Calculated properties

compound; space group; system; method; remark; result
gaseous TiCl3; -; name: titanium trichloride; binary-encounter-Bethe (BEB) theory on G0W0 levels//ωB97X-D3(BJ); not checked against measurements; "total electron ionization cross section at 70 eV 13.5 Å²; total electron ionization cross section at 100 eV 13.0 Å²; total electron ionization cross section at 200 eV 10.2 Å²; total electron ionization cross section at 500 eV 5.90 Å²; total electron ionization cross section at 1000 eV 3.56 Å²"
bare (111)-oriented gold surface; -; ordered monolayer of the carboxylic acid C7H6O2 (R-COOH → RCOO* + ½ H2, R = phenyl), Γ = 3.43 molecules nm⁻², 1/cell; optB88-vdW on rev-vdW-DF2 geometries; "not checked against measurements; without the herringbone reconstruction"; ΔE_rxn per molecule (vs uncoated surface + gas, negative if favourable) -0.05 eV
reaction Hf(N(CH3)2)2(NH3)* → Hf(HN(CH3)2)(N(CH3)2)(NH2)* on Hf/N-terminated HfN(100); -; -; harmonic transition-state theory on RPBE//rev-vdW-DF2; further bonds break past the saddle; "log₁₀ of the forward rate constant k_f (s⁻¹) at 200 °C 2.7; log₁₀ of the forward rate constant k_f (s⁻¹) at 300 °C 4.4; log₁₀ of the forward rate constant k_f (s⁻¹) at 400 °C 5.6; decadic logarithm of the backward rate coefficient in s⁻¹ at 300 °C 2.1"
amorphous Al2O3 between W(110) electrodes with 6.2 more O per nm²; -; "added O atom (bonded to 1 Al at 1.82 Å and 3 W at 2.02 to 2.36 Å; 1.3 Å outside the electrode's outer plane) at interstitial O (1.3 Å outside the electrode's outer plane) in a stack"; PBEsol ΔSCF on r2SCAN geometries; "atoms' shifts narrowly missed their lab check; one small model of the interface; the stack has a lower, rebuilt form; the shift's zero is unsure by a few tenths of an eV"; "ΔBE(O 1s) vs. the defect-free a-Al2O3 average at 3–5.5 Å from the metal -0.59 eV; initial-state component of the O 1s CLS vs. the mean line in defect-free a-Al2O3 at 3–5.5 Å from the metal 0.95 eV; final-state relaxation contribution to the O 1s BE shift relative to the average for atoms 3 to 5.5 Å from the metal in pristine amorphous Al2O3 -1.54 eV"
amorphous InZnO_x (In/Zn = 5/1); -; "H atom (of a hydroxyl; nearest O at 1.000 and 1.55 Å; its O has Zn at 1.91 Å (which has 3 O), Zn at 1.96 Å (4 O)) at interstitial H (charge -1; as a hydroxyl; nearest metals Zn at 2.4 Å, Zn at 2.4 Å, Zn at 2.5 Å, In at 2.5 Å and In at 3.1 Å)"; LAK on r2SCAN geometries; "such values missed their lab check, which had only other elements; a learned potential made the glass; metals trap two of the electrons, and in HSE06 such forms are almost never as stable as charge +1; includes a lasting rearrangement of the glass"; "nuclear quadrupole coupling constant C_Q of ²H 0.183 MHz; quadrupole asymmetry parameter η 0.01"
N2H4 adsorbed on the (111) surface of rhodium precovered with 1.3 hfac per nm²; -; 1.57 nm² cell, hfac: hexafluoroacetylacetonate; optB88-vdW//rev-vdW-DF2; "the same calculation in rev-vdW-DF2 missed its lab check on clean surfaces; the clean surface's cell may differ in width"; E_ads − E_ads(clean surface), positive if weaker -0.64 eV
single Al adatom on uncoated GaAs(110); -; -; transition-state theory on rev-vdW-DF2 with r2SCAN+rVV10's prefactor; the same calculation in r2SCAN+rVV10 missed its lab check on barriers; "jump rate per path in the next-easiest direction after the easiest at 25 °C 370 s⁻¹; jump rate per path in the next-easiest direction after the easiest at 100 °C 39000 s⁻¹; jump rate per path in the next-easiest direction after the easiest at 250 °C 8e+06 s⁻¹; jump rate per path in the next-easiest direction after the easiest at 400 °C 1.5e+08 s⁻¹"
θ-Al2O3; C2/m; N on O's site next to Si on Al's site, charge +1, spin 1/2, on the Al site with 4 O at a mean 1.77 Å and the O site with 3 Al at a mean 1.79 Å, about C1 symmetry, nucleus: O with 3 Al at 1.76 to 1.88 Å, 2.73 Å from the atom with the most spin; HSE; -; "isotropic ¹⁷O hyperfine constant A_iso -1.78 MHz; axial component of the ¹⁷O hyperfine tensor, (A∥ − A_iso)/2 -2.84 MHz; ¹⁷O quadrupole coupling constant 2.93 MHz; η 0.18; integrated spin magnetization in the atom's Voronoi volume 0.014 electrons; p-orbital spin population in the atom's PAW sphere 0.012 electrons"